DFT-HSE06 run on sinoite (disilicon dinitride oxide), Al_Si–V_N complex, charge +1, spin 1/2, about C1 symmetry, nucleus: N with 3 Si at 1.69 to 1.75 Å, 3.23 Å from the atom with the most spin (remark: this charge is never the stable one; not fully relaxed) finished: ¹⁴N A-tensor eigenvalue of smallest magnitude = 6.08 MHz, intermediate-magnitude principal value of the ¹⁴N hyperfine tensor = 6.21 MHz, principal ¹⁴N hyperfine coupling constant of largest magnitude = 20.4 MHz, core-polarization contribution to the ¹⁴N isotropic hyperfine coupling constant = -4.54 MHz
ωB97M-V//ωB97X-D3(BJ) run on gas-phase dissociative electron attachment e⁻ + GeH2(NCMe) → GeH(NCMe)⁻ (as loosely held pieces) + H, NCMe: acetonitrile (remark: not checked against measurements) finished: thermochemical threshold Eth(0 K) = 2.02 eV
DFT-r2SCAN run on InP (indium(III) phosphide) [F-43m], shear plane (111), shear direction [-1-12], remaining stresses zero (remark: past the first instability in r2SCAN) finished: strain along the plane normal under 31.5% shear = 2.6 %, strain along the plane normal under 35% shear = 3.0 %, strain along the plane normal under 36.8% shear = 3.2 %, strain along the plane normal under 38.5% shear = 3.3 %
r2SCAN ΔSCF run on rutile stannic oxide, V_O center, charge 0, atom: Sn with 5 O at 2.06 to 2.07 Å, 2.0 Å from the defect (remark: such values missed their lab check, which had only other elements) finished: Sn 3d initial-state CLS vs. defect-free bulk = 0.33 eV
HSE06 ΔSCF on r2SCAN+rVV10 geometries run on dried amorphous SiO2 surface with strained, exposed Si and a free OH density of 1.4 nm⁻², C atom (in C5HF6O2; bonded to O and 2 C; one of 2 alike) of reacted hexafluoroacetylacetone (enol) (split into C5HF6O2 (on Si) and H (on O)), surface coverage 0.69 nm⁻² (remark: its lab check passed, but had no case like this; one small patch, and a learned potential made the glass; the surface is metastable, as it has a lower form; other products may be lower) finished: C 1s BE (vs. E_vac of the adsorbate-free surface, one-point calibration to experiment) = 294.08 eV
DFT-r2SCAN run on Al [Fm-3m], Ti-H pair (Ti on Al's site and interstitial H), 108-site supercell (remark: not checked against measurements) finished: Eb of the most stable configuration found (Eb > 0 for attraction) = 0.328 eV
r2SCAN+rVV10 run on amorphous hydrogenated silicon carbide (a-SiC:H) containing 42 at.% hydrogen (Si40C44H60 model), one Xe atom, at the migration bottleneck of one model cell, inside a ring containing 14 Si and 11 C, centre 1.14 Å from the nearest atom of the guest-free glass, minimum guest–host distance 2.35 Å (Xe–H) (remark: the glass is a bond-switching model) finished: site-to-site jump distance across the barrier = 6.3 angstrom, largest shift in position of a glass atom from before to after the hop = 1.5 angstrom, energy barrier for that single jump from its higher-energy side at coarser settings = 3.07 eV, migration energy Em for that individual jump from its deeper side, computed with coarser settings = 3.29 eV
DFT-r2SCAN run on ZrO2 in the monoclinic P21/c phase, epitaxially strained to the (111) plane of the polar phase at 0% biaxial strain, in its own lowest-energy orientation (remark: not checked against measurements; the monoclinic phase is strongly distorted) finished: smallest pseudocubic lattice constant = 5.105 angstrom, middle pseudocubic lattice parameter = 5.205 angstrom, longest pseudocubic axis = 5.430 angstrom